Simulation summary

Calculations on the (11-20) facet of rhombohedral FeCoSi4 [R-3m] (5.7 Å film) with PBEsol (remark: doubtful) yield an average nearest-neighbour interatomic distance of 2.270 Å, an extent of the slab's atomic coordinates along the surface normal of 3.903 Å and a minimum atomic pair distance r_min of 2.241 Å.
Calculations on the (10-10) surface of RuNi [R-3m] (5.3 Å film) with PBE yield an average nearest-neighbour interatomic distance of 2.502 Å, an extent of the slab's atomic coordinates along the surface normal of 4.381 Å and a minimum atomic pair distance r_min of 2.433 Å.
With PBE, we obtain for the (11-20) surface of WC-type NbN [P-6m2] (14.8 Å film) an average nearest-neighbour interatomic distance of 2.189 Å, an extent of the slab's atomic coordinates along the surface normal of 13.14 Å and a minimum atomic pair distance r_min of 2.058 Å.
With PBEsol, we obtain for the (001) surface of Ni3Al4 [C2/m] (13.5 Å film) an average nearest-neighbour interatomic distance of 2.380 Å, an extent of the slab's atomic coordinates along the surface normal of 11.96 Å and a minimum atomic pair distance r_min of 2.334 Å.
With PBEsol, we obtain for the (001) facet of rutile-type MnF2 (8.3 Å film) (remark: not the ground state) an average nearest-neighbour interatomic distance of 2.011 Å, an extent of the slab's atomic coordinates along the surface normal of 6.454 Å and a minimum atomic pair distance r_min of 1.916 Å.
With PBEsol, we obtain for the (111) surface of antifluorite Li2Te [Fm-3m] (14.9 Å film) an average nearest-neighbour interatomic distance of 2.761 Å, an extent of the slab's atomic coordinates along the surface normal of 12.59 Å and a minimum atomic pair distance r_min of 2.714 Å.
Calculations on the (11-20) facet of trigonal MgCd2Te3 [P3m1] (7.0 Å film) with PBE yield an average nearest-neighbour interatomic distance of 2.796 Å, an extent of the slab's atomic coordinates along the surface normal of 5.067 Å and a minimum atomic pair distance r_min of 2.755 Å.
Calculations on the (001) facet of tetragonal WMoSi4 [I41/amd] (7.8 Å film) with PBEsol yield an average nearest-neighbour interatomic distance of 2.527 Å, an extent of the slab's atomic coordinates along the surface normal of 6.314 Å and a minimum atomic pair distance r_min of 2.511 Å.
Calculations on the (010) facet of orthorhombic TiTa3NbC5 [Imm2] (6.7 Å film) with PBE yield an average nearest-neighbour interatomic distance of 2.156 Å, an extent of the slab's atomic coordinates along the surface normal of 4.652 Å and a minimum atomic pair distance r_min of 2.077 Å.
Calculations on the (010) facet of chalcostibite CuSbS2 (9.6 Å film) with PBE yield an average nearest-neighbour interatomic distance of 2.311 Å, an extent of the slab's atomic coordinates along the surface normal of 7.770 Å and a minimum atomic pair distance r_min of 2.235 Å.
Calculations on an atomically thin sheet of rhombohedral BiI3 (2 layers) with PBE+D3(BJ) yield an average nearest-neighbour interatomic distance of 3.094 Å, a distance between the outermost atomic planes of 10.56 Å and a mean interlayer spacing ⟨d⟩ of 6.917 Å.
Calculations on an atomically thin sheet of monoclinic NbCoTe2 [P21/c] (2 layers) with PBE+D3(BJ) yield an average nearest-neighbour interatomic distance of 2.535 Å, a distance between the outermost atomic planes of 11.82 Å and a mean interlayer spacing ⟨d⟩ of 7.117 Å.
With PBE, we obtain for the (010) facet of monoclinic Pt2AgCu4Al3 [Cm] (8.4 Å film) an average nearest-neighbour interatomic distance of 2.511 Å, an extent of the slab's atomic coordinates along the surface normal of 6.838 Å and a minimum atomic pair distance r_min of 2.436 Å.
Calculations on the (110) surface of Li2MgCd [Fm-3m] (7.1 Å film) with PBE yield an average nearest-neighbour interatomic distance of 2.844 Å, an extent of the slab's atomic coordinates along the surface normal of 5.036 Å and a minimum atomic pair distance r_min of 2.792 Å.
With PBE, we obtain for the (11-20) facet of trigonal In2NP [P3m1] (7.8 Å film) an average nearest-neighbour interatomic distance of 2.231 Å, an extent of the slab's atomic coordinates along the surface normal of 6.950 Å and a minimum atomic pair distance r_min of 2.086 Å.
Calculations on an atomically thin sheet of orthorhombic Sb4S3Se3 [Pmn21] (2 layers) with r²SCAN+D3(BJ) yield an average nearest-neighbour interatomic distance of 2.553 Å, a distance between the outermost atomic planes of 11.12 Å and a mean interlayer spacing ⟨d⟩ of 5.963 Å.
With PBE, we obtain for the (11-20) surface of wurtzite InN [P63mc] (5.4 Å film) an average nearest-neighbour interatomic distance of 2.110 Å, an extent of the slab's atomic coordinates along the surface normal of 3.669 Å and a minimum atomic pair distance r_min of 2.082 Å.
Calculations on a thin (001)-oriented layer of Cu (about 11 Å thick, with Ir for the outermost Cu) with PBE yield an average nearest-neighbour interatomic distance of 2.572 Å, a distance between the outermost atomic planes of 9.406 Å and a nearest-neighbour separation between a substitutional atom and the host film of 2.684 Å.
With PBEsol, we obtain for the (110) facet of 3C-AlN (9.3 Å film) an average nearest-neighbour interatomic distance of 1.848 Å, an extent of the slab's atomic coordinates along the surface normal of 7.725 Å and a minimum atomic pair distance r_min of 1.788 Å.
Calculations on the (10-10) surface of Au5CuSn6 [P-3m1] (7.6 Å film) with PBE yield an average nearest-neighbour interatomic distance of 2.756 Å, an extent of the slab's atomic coordinates along the surface normal of 5.915 Å and a minimum atomic pair distance r_min of 2.629 Å.
With PBE, we obtain for the (11-20) facet of hexagonal CoFe [P-6m2] (8.6 Å film) (remark: doubtful) an average nearest-neighbour interatomic distance of 2.354 Å, an extent of the slab's atomic coordinates along the surface normal of 7.201 Å and a minimum atomic pair distance r_min of 2.302 Å.
Calculations on the (11-20) surface of RhCo [P-6m2] (5.3 Å film) with PBE yield an average nearest-neighbour interatomic distance of 2.472 Å, an extent of the slab's atomic coordinates along the surface normal of 4.032 Å and a minimum atomic pair distance r_min of 2.420 Å.
With PBE, we obtain for the (001) facet of fcc Tc (3.9 Å film) an average nearest-neighbour interatomic distance of 2.482 Å, an extent of the slab's atomic coordinates along the surface normal of 1.555 Å and a minimum atomic pair distance r_min of 2.482 Å.
Calculations on the (100) facet of orthorhombic MgZnO2 [Cmmm] (15.5 Å film) with PBEsol yield an average nearest-neighbour interatomic distance of 1.922 Å, an extent of the slab's atomic coordinates along the surface normal of 14.54 Å and a minimum atomic pair distance r_min of 1.885 Å.